Computed values

crystal & system & theory & remark & result \\
\hline
pair of neutral Ni and Hg atoms in vacuum & lowest electronic state found, relative to the separate atoms & scalar-relativistic PBE0 & not checked against measurements & E$_{int}$ at R = 1.4 Å 30.80 eV; E$_{int}$ at R = 1.5 Å 19.79 eV; E$_{int}$ at R = 1.6 Å 12.59 eV; E$_{int}$ at R = 1.8 Å 4.915 eV; E$_{int}$ at R = 2 Å 1.489 eV; E$_{int}$ at R = 2.2 Å 0.117 eV \\
an isolated pair of neutral Na and Cs atoms & lowest electronic state found, relative to the separate atoms & scalar-relativistic CCSD(T) & not checked against measurements & E$_{int}$ at R = 1.2 Å 52.89 eV; E$_{int}$ at R = 1.3 Å 38.30 eV; E$_{int}$ at R = 1.4 Å 28.01 eV; E$_{int}$ at R = 1.5 Å 20.49 eV; E$_{int}$ at R = 1.6 Å 14.93 eV; E$_{int}$ at R = 1.8 Å 7.862 eV \\
pair of neutral Na and Rh atoms in vacuum & lowest electronic state found, relative to the separate atoms & scalar-relativistic MP2 & not checked against measurements; less sure, as one determinant describes the pair poorly & E$_{int}$ at R = 0.6 Å 537.7 eV \\
pair of neutral Cr and Pd atoms in vacuum & lowest electronic state found, relative to the separate atoms & scalar-relativistic Hartree-Fock & not checked against measurements & E$_{int}$ at R = 0.6 Å 1004.7 eV; E$_{int}$ at R = 0.7 Å 551.7 eV; E$_{int}$ at R = 0.8 Å 317.1 eV; E$_{int}$ at R = 0.9 Å 190.8 eV; E$_{int}$ at R = 1 Å 118.6 eV; E$_{int}$ at R = 1.1 Å 75.45 eV \\
pair of neutral Ne and Kr atoms in vacuum & lowest electronic state found, relative to the separate atoms & scalar-relativistic PBE0 & the same calculation in r2SCAN missed its lab check on noble gases' repulsion below 80 eV & E$_{int}$ at R = 0.45 Å 1009.0 eV; E$_{int}$ at R = 0.5 Å 755.4 eV; E$_{int}$ at R = 0.6 Å 445.3 eV; E$_{int}$ at R = 0.7 Å 264.3 eV; E$_{int}$ at R = 0.8 Å 158.7 eV; E$_{int}$ at R = 0.9 Å 98.82 eV \\
an isolated pair of neutral Ca and Xe atoms & lowest electronic state found, relative to the separate atoms & scalar-relativistic LDA & not checked against measurements & E$_{int}$ at R = 3.25 Å 0.100 eV; E$_{int}$ at R = 3.5 Å 0.016 eV; E$_{int}$ at R = 3.75 Å -0.029 eV; E$_{int}$ at R = 4 Å -0.051 eV; E$_{int}$ at R = 4.4 Å -0.056 eV \\
pair of neutral N and Ne atoms in vacuum & lowest electronic state found, relative to the separate atoms & scalar-relativistic Hartree-Fock & not checked against measurements & E$_{int}$ at R = 1.3 Å 7.501 eV; E$_{int}$ at R = 1.4 Å 6.319 eV; E$_{int}$ at R = 1.5 Å 4.633 eV; E$_{int}$ at R = 1.6 Å 3.226 eV; E$_{int}$ at R = 1.8 Å 1.542 eV; E$_{int}$ at R = 2 Å 0.726 eV \\
pair of neutral P and Ge atoms in vacuum & lowest electronic state found, relative to the separate atoms & scalar-relativistic LDA & not checked against measurements & E$_{int}$ at R = 0.2 Å 9074.0 eV; E$_{int}$ at R = 0.25 Å 5662.3 eV; E$_{int}$ at R = 0.3 Å 3668.0 eV; E$_{int}$ at R = 0.35 Å 2470.2 eV; E$_{int}$ at R = 0.4 Å 1733.5 eV; E$_{int}$ at R = 0.45 Å 1262.7 eV \\
pair of neutral S and Mo atoms in vacuum & lowest electronic state found, relative to the separate atoms & scalar-relativistic CCSD(T) & not checked against measurements & E$_{int}$ at R = 0.2 Å 12043.5 eV; E$_{int}$ at R = 0.3 Å 4840.3 eV; E$_{int}$ at R = 0.35 Å 3373.6 eV; E$_{int}$ at R = 0.4 Å 2403.6 eV; E$_{int}$ at R = 0.45 Å 1710.6 eV; E$_{int}$ at R = 0.5 Å 1247.6 eV \\
pair of neutral In and Pb atoms in vacuum & lowest electronic state found, relative to the separate atoms & scalar-relativistic r2SCAN & not checked against measurements; lacks spin-orbit coupling, which matters here & E$_{int}$ at R = 1.2 Å 145.6 eV; E$_{int}$ at R = 1.3 Å 94.23 eV; E$_{int}$ at R = 1.4 Å 61.09 eV; E$_{int}$ at R = 1.5 Å 39.69 eV; E$_{int}$ at R = 1.6 Å 25.74 eV; E$_{int}$ at R = 1.8 Å 10.47 eV \\
pair of neutral Mg and Br atoms in vacuum & lowest electronic state found, relative to the separate atoms & scalar-relativistic Hartree-Fock & not checked against measurements & E$_{int}$ at R = 0.5 Å 872.9 eV; E$_{int}$ at R = 0.7 Å 298.4 eV; E$_{int}$ at R = 0.8 Å 180.9 eV; E$_{int}$ at R = 0.9 Å 115.6 eV; E$_{int}$ at R = 1 Å 77.44 eV; E$_{int}$ at R = 1.1 Å 53.54 eV \\
pair of neutral Na and Si atoms in vacuum & lowest electronic state found, relative to the separate atoms & scalar-relativistic ωB97M-V & not checked against measurements & E$_{int}$ at R = 0.35 Å 1024.2 eV; E$_{int}$ at R = 0.4 Å 740.1 eV; E$_{int}$ at R = 0.45 Å 557.5 eV; E$_{int}$ at R = 0.5 Å 436.5 eV; E$_{int}$ at R = 0.6 Å 273.4 eV; E$_{int}$ at R = 0.7 Å 158.9 eV \\